{"compound": "WSTe", "space_group": "R3m", "system": "sheet, 3 layers", "method": "PBE+D3(BJ)", "mean NN distance [angstrom]": 2.522, "height difference Δz between the highest and lowest atoms [angstrom]": 16.24, "average layer-to-layer distance [angstrom]": 6.415}
{"compound": "B20 CoSi", "space_group": "P213", "system": "(001) surface, 11.1 Å film", "method": "DFT (PBE)", "mean NN distance [angstrom]": 2.313, "film thickness (nucleus to nucleus) [angstrom]": 9.564, "shortest nearest-neighbor distance [angstrom]": 2.290}
{"compound": "rock-salt CaO", "space_group": "Fm-3m", "system": "(110) surface, 6.8 Å film", "method": "DFT (PBE)", "mean NN distance [angstrom]": 2.243, "film thickness (nucleus to nucleus) [angstrom]": 4.892, "shortest nearest-neighbor distance [angstrom]": 2.241}
{"compound": "AgCu intermetallic", "space_group": "R-3m, #166", "system": "(11-20) slab, 8.3 Å film", "method": "DFT (r2SCAN)", "mean NN distance [angstrom]": 2.590, "film thickness (nucleus to nucleus) [angstrom]": 7.051, "shortest nearest-neighbor distance [angstrom]": 2.491}
{"compound": "hexagonal close-packed ruthenium(11-20) surface", "system": "4.1 Å film", "method": "DFT (PBE)", "mean NN distance [angstrom]": 2.484, "film thickness (nucleus to nucleus) [angstrom]": 2.475, "shortest nearest-neighbor distance [angstrom]": 2.475}
{"compound": "NiCu3", "space_group": "R-3m", "system": "(11-20) surface, 3.7 Å film", "method": "DFT (PBEsol)", "mean NN distance [angstrom]": 2.398, "film thickness (nucleus to nucleus) [angstrom]": 2.425, "shortest nearest-neighbor distance [angstrom]": 2.235}
{"compound": "Ge4Se3S", "system": "ultrathin sheet", "method": "DFT (PBEsol)", "mean NN distance [angstrom]": 2.465, "height difference Δz between the highest and lowest atoms [angstrom]": 2.641, "lattice constant a [angstrom]": 7.807, "b lattice parameter [angstrom]": 8.098, "average distance from Se to its 3 nearest neighbors [angstrom]": 2.614, "average distance from S to its 3 nearest neighbors [angstrom]": 2.466}
{"compound": "PdNiGeSi(110) surface", "space_group": "Pmm2, #25", "system": "7.0 Å film", "method": "DFT (PBEsol)", "mean NN distance [angstrom]": 2.411, "film thickness (nucleus to nucleus) [angstrom]": 4.747, "shortest nearest-neighbor distance [angstrom]": 2.355}
{"compound": "antifluorite magnesium germanide(111) surface", "system": "11.0 Å film", "method": "DFT (r2SCAN)", "mean NN distance [angstrom]": 2.716, "film thickness (nucleus to nucleus) [angstrom]": 8.812, "shortest nearest-neighbor distance [angstrom]": 2.679}
{"compound": "PbFCl(11-20) surface", "space_group": "P6_3/mmc, #194", "system": "8.5 Å film", "method": "DFT (r2SCAN)", "mean NN distance [angstrom]": 2.500, "film thickness (nucleus to nucleus) [angstrom]": 6.561, "shortest nearest-neighbor distance [angstrom]": 2.276}
{"compound": "AgAl intermetallic", "space_group": "R-3m, #166", "system": "(11-20) slab, 8.8 Å film", "method": "DFT (PBEsol)", "mean NN distance [angstrom]": 2.716, "film thickness (nucleus to nucleus) [angstrom]": 7.203, "shortest nearest-neighbor distance [angstrom]": 2.683}
{"compound": "LaAu3 intermetallic", "space_group": "P6_3/mmc, #194", "system": "(0001) slab, 4.7 Å film", "method": "DFT (PBEsol)", "mean NN distance [angstrom]": 2.983, "film thickness (nucleus to nucleus) [angstrom]": 2.429, "shortest nearest-neighbor distance [angstrom]": 2.982}
{"compound": "C54-titanium disilicide(001) surface", "system": "12.7 Å film", "method": "DFT (PBEsol)", "mean NN distance [angstrom]": 2.507, "film thickness (nucleus to nucleus) [angstrom]": 10.65, "shortest nearest-neighbor distance [angstrom]": 2.487}
{"compound": "CdI2-type hafnium diselenide", "system": "ultrathin sheet, 2 layers", "method": "PBE+D3(BJ)", "mean NN distance [angstrom]": 2.673, "height difference Δz between the highest and lowest atoms [angstrom]": 9.271, "average layer-to-layer distance [angstrom]": 6.103}
{"compound": "indium aluminum antimonide (InAl2Sb3)", "space_group": "Imm2, #44", "system": "(100) slab, 6.7 Å film", "method": "DFT (r2SCAN)", "mean NN distance [angstrom]": 2.693, "film thickness (nucleus to nucleus) [angstrom]": 5.113, "shortest nearest-neighbor distance [angstrom]": 2.647}
{"compound": "lead tin telluride (PbSnTe2)", "system": "(110) slab, about 10 Å thick ({100} on the underlying cubic axes), with Cd for the outermost Sn", "method": "DFT (PBEsol)", "mean NN distance [angstrom]": 3.082, "height difference Δz between the highest and lowest atoms [angstrom]": 6.446, "nearest-neighbor distance between a substituted site and the rest of the film [angstrom]": 2.911}
{"compound": "Hf3Zr2N5", "space_group": "C2/m", "system": "(100) surface, 4.7 Å film", "method": "DFT (PBE)", "mean NN distance [angstrom]": 2.075, "film thickness (nucleus to nucleus) [angstrom]": 3.408, "shortest nearest-neighbor distance [angstrom]": 2.027}
{"compound": "α-titanium tribromide", "system": "ultrathin sheet, 1 layer", "method": "PBE+D3(BJ)", "mean NN distance [angstrom]": 2.573, "height difference Δz between the highest and lowest atoms [angstrom]": 3.024, "lattice constant a [angstrom]": 6.317}
{"compound": "indium (In)", "system": "(0001) slab, about 14 Å thick, with Ag for the outermost In", "method": "DFT (PBE)", "mean NN distance [angstrom]": 3.031, "nearest-neighbor distance between a substituted site and the rest of the film [angstrom]": 2.945}
{"compound": "In2BrI(010) surface", "space_group": "Amm2, #38", "system": "4.6 Å film", "method": "DFT (PBEsol)", "mean NN distance [angstrom]": 3.010, "film thickness (nucleus to nucleus) [angstrom]": 2.960, "shortest nearest-neighbor distance [angstrom]": 2.949}
{"compound": "full-Heusler TiCo2Sn(110) surface", "system": "4.2 Å film", "method": "DFT (PBEsol)", "mean NN distance [angstrom]": 2.342, "film thickness (nucleus to nucleus) [angstrom]": 2.663, "shortest nearest-neighbor distance [angstrom]": 2.257}
{"compound": "hafnium zirconium nitride (HfZrN2)", "space_group": "Pmmn, #59", "system": "(100) slab, 6.3 Å film", "method": "DFT (PBEsol)", "mean NN distance [angstrom]": 2.129, "film thickness (nucleus to nucleus) [angstrom]": 4.651, "shortest nearest-neighbor distance [angstrom]": 2.063}
{"compound": "calcium zirconium silicide (CaZrSi2)", "space_group": "Amm2, #38", "system": "(010) slab, 10.2 Å film", "method": "DFT (PBE)", "mean NN distance [angstrom]": 2.640, "film thickness (nucleus to nucleus) [angstrom]": 8.845, "shortest nearest-neighbor distance [angstrom]": 2.394}
{"compound": "SnCuO2", "space_group": "P4mm", "system": "sheet, 2 layers", "method": "PBE+D3(BJ)", "mean NN distance [angstrom]": 2.023, "height difference Δz between the highest and lowest atoms [angstrom]": 5.936, "average layer-to-layer distance [angstrom]": 4.381}
{"compound": "Zr4CN3(010) surface", "space_group": "C2/m, #12", "system": "8.1 Å film", "method": "DFT (PBEsol)", "mean NN distance [angstrom]": 2.183, "film thickness (nucleus to nucleus) [angstrom]": 6.499, "shortest nearest-neighbor distance [angstrom]": 2.137}
{"compound": "germanium diselenide (GeSe2)", "space_group": "I-42d, #122", "system": "(110) slab, 8.5 Å film", "method": "DFT (PBE)", "mean NN distance [angstrom]": 2.318, "film thickness (nucleus to nucleus) [angstrom]": 8.713, "shortest nearest-neighbor distance [angstrom]": 2.178}
{"compound": "MnMoO4", "space_group": "P2/c", "system": "(001) surface, 9.5 Å film", "method": "DFT-LDA", "remark": "not the ground state", "mean NN distance [angstrom]": 1.847, "film thickness (nucleus to nucleus) [angstrom]": 8.653, "shortest nearest-neighbor distance [angstrom]": 1.798}
{"compound": "B2NP(11-20) surface", "space_group": "R3m, #160", "system": "8.6 Å film", "method": "DFT-LDA", "mean NN distance [angstrom]": 1.622, "film thickness (nucleus to nucleus) [angstrom]": 8.057, "shortest nearest-neighbor distance [angstrom]": 1.472}
{"compound": "CdI2-type titanium ditelluride", "system": "ultrathin sheet, 1 layer", "method": "PBE+D3(BJ)", "mean NN distance [angstrom]": 2.760, "height difference Δz between the highest and lowest atoms [angstrom]": 3.530, "lattice constant a [angstrom]": 3.675}
{"compound": "Hg3Zn2SeTe4(010) surface", "space_group": "Cm, #8", "system": "9.0 Å film", "method": "DFT (PBE)", "mean NN distance [angstrom]": 2.642, "film thickness (nucleus to nucleus) [angstrom]": 7.377, "shortest nearest-neighbor distance [angstrom]": 2.424}
{"compound": "Ag3Pt intermetallic", "space_group": "Pm-3m, #221", "system": "(111) slab, 9.3 Å film", "method": "DFT (PBEsol)", "mean NN distance [angstrom]": 2.794, "film thickness (nucleus to nucleus) [angstrom]": 6.993, "shortest nearest-neighbor distance [angstrom]": 2.757}
{"compound": "1T-VTe2", "space_group": "P-3m1", "system": "sheet, 2 layers", "method": "PBE+D3(BJ)", "mean NN distance [angstrom]": 2.674, "height difference Δz between the highest and lowest atoms [angstrom]": 9.974, "average layer-to-layer distance [angstrom]": 6.488}